[DFT (PBEsol)] YScN2 (space group C2), neutral Sc vacancy (site 3 of 3), 36-atom cell (remark: doubtful: the moment doesn't fit the electron count, so bands are partly filled on this k-mesh): total spin moment m_s of the cell = 1.594 μB, largest local spin magnetic moment μ_spin = 0.230 μB
[r2SCAN meta-GGA] SiO2 (space group P212121), Be substituting for Si (site 2 of 2), 12.5% Be: total spin moment m_s of the cell = 2 μB, largest local spin magnetic moment μ_spin = 0.424 μB
[TASK] CsSnSb (space group P63mc), Te substituting for Sb, 1 in 8 (remark: doubtful: the moment doesn't fit the electron count, so bands are partly filled on this k-mesh): total spin moment m_s of the cell = 0.692 μB, largest local spin magnetic moment μ_spin = 0.078 μB
[r2SCAN+rVV10] ZrSHBr, neutral vacancy on the Zr sublattice (V_Zr) in a sheet, supercell of 48 atoms: total spin moment m_s of the cell = 2 μB, largest local spin magnetic moment μ_spin = 0.163 μB
[r2SCAN+rVV10] SnGe14Si (space group R3m, #160), neutral vacancy on the Ge sublattice (V_Ge) (site 4 of 14), supercell of 48 atoms (remark: doubtful): total spin moment m_s of the cell = 0.000 μB
[HSE06 hybrid DFT] MnCuTe2 (space group P-4m2, #115), neutral native Cu interstitial (Cu_i), supercell of 32 atoms: total spin moment m_s of the cell = 33 μB, largest local spin magnetic moment μ_spin = 4.476 μB
[r2SCAN+rVV10] Cd5HgS2Se4 (space group P3), Sb substituting for S (next to 3 Cd and 1 Hg), 16.7% Sb: total spin moment m_s of the cell = 1 μB, largest local spin magnetic moment μ_spin = 0.229 μB
[Hartree-Fock] rutile SnO2, Na atom occupying a Sn lattice site (Na_Sn), doped with 6.25% sodium (remark: doubtful: the cell isn't fully relaxed): total spin moment m_s of the cell = 3 μB, largest local spin magnetic moment μ_spin = 0.761 μB
[DFT (PBEsol)] V2Ca3O8 (space group C2/m, #12), Zr atom occupying a vanadium lattice site (Zr_V), 1 out of 8: total spin moment m_s of the cell = 1 μB, largest local spin magnetic moment μ_spin = 0.355 μB
[r2SCAN meta-GGA] RhMgF6 (space group R-3, #148), Sb atom occupying a Rh lattice site (Sb_Rh), 1 out of 4: total spin moment m_s of the cell = 2 μB, largest local spin magnetic moment μ_spin = 0.424 μB
[r2SCAN+rVV10] L12 Fe3Ge, Mo atom occupying a Ge lattice site (Mo_Ge), 1 out of 8 (remark: doubtful: the k-mesh, or the interpolation on it, may be too coarse): total spin moment m_s of the cell = 60 μB
[HSE06 hybrid DFT] AlSb (space group F-43m, #216), Na atom occupying an Al lattice site (Na_Al), 1 out of 16 (remark: doubtful): total spin moment m_s of the cell = 0.250 μB, largest local spin magnetic moment μ_spin = 0.028 μB